Calculated properties

| formula | symmetry | system | functional | remark | result |
|---|---|---|---|---|---|
| In2Sn2BiSb | P-4m2 | - | HSE06 | doubtful | density of electronic states g(E) within roughly 0.4 eV on either side of the Fermi level 0.232 states/eV per atom |
| Nb3W2Mo | P4mm | neutral Mo_Nb defect (next to 4 Mo and 4 W), 24-site supercell | HSE06 | - | density of electronic states g(E) within roughly 0.4 eV on either side of the Fermi level 0.543 states/eV per atom |
| Sr2Pd4InAs3 | C222 | La_Sr defect, 1/6 substitution | OFR2 | - | density of electronic states g(E) within roughly 0.4 eV on either side of the Fermi level 0.539 states/eV per atom |
| Cu4ZnAl3 | Pmma | neutral Zn vacancy, 32-atom cell | LDA | - | density of electronic states g(E) within roughly 0.4 eV on either side of the Fermi level 0.221 states/eV per atom |
| CsCo2Se2 | I4/mmm | I_Se defect, 1/10 substitution | PBEsol | - | density of electronic states g(E) within roughly 0.4 eV on either side of the Fermi level 0.852 states/eV per atom; spin polarization ratio near the Fermi energy 14.20 %; total spin magnetic moment of the cell 9.521 Bohr magnetons; maximum atom-resolved spin moment 1.098 Bohr magnetons |
| Sc4PdZnAl2 | R-3m | neutral Sc_Zn defect, 32-site supercell | r²SCAN | - | density of electronic states g(E) within roughly 0.4 eV on either side of the Fermi level 0.746 states/eV per atom |
| L12 FePt3 | Pm-3m | Pb substituting for Pt, 1 in 24 | r2SCAN+rVV10 | not the ground state | density of electronic states g(E) within roughly 0.4 eV on either side of the Fermi level 0.766 states/eV per atom; spin polarization ratio near the Fermi energy -41.99 %; total spin magnetic moment of the cell 37.88 Bohr magnetons; maximum atom-resolved spin moment 3.614 Bohr magnetons |
| Hf6BGe2 | P31m | - | r²SCAN | - | density of electronic states g(E) within roughly 0.4 eV on either side of the Fermi level 0.573 states/eV per atom |
| Hf2InN | P63/mmc | W_Hf defect, 1/16 substitution | PBEsol | - | density of electronic states g(E) within roughly 0.4 eV on either side of the Fermi level 0.361 states/eV per atom |
| W3Mo | P4/mmm | neutral W-on-Mo antisite, 32-atom cell | r²SCAN | - | density of electronic states g(E) within roughly 0.4 eV on either side of the Fermi level 0.449 states/eV per atom |
| Y4ScSiTe5 | C2/m | - | r2SCAN+SOC | - | density of electronic states g(E) within roughly 0.4 eV on either side of the Fermi level 0.255 states/eV per atom |
| Ti4CrCN4 | R-3m | neutral Ti-on-Cr antisite, 40-atom cell | r2SCAN+rVV10 | - | density of electronic states g(E) within roughly 0.4 eV on either side of the Fermi level 0.374 states/eV per atom; spin polarization ratio near the Fermi energy -3.83 %; total spin magnetic moment of the cell 5.685 Bohr magnetons; maximum atom-resolved spin moment 2.296 Bohr magnetons |